Computed values

crystal & method & remark & E$_{ads}$ (vs. isolated atom, negative = bound) [eV] \\
\hline
isolated Cu adatom on Cu(111) carrying one S atom per four surface atoms & RPBE & the same calculation in r2SCAN+rVV10 missed its lab check on metal adatoms; the added element's arrangement is assumed & -2.891 \\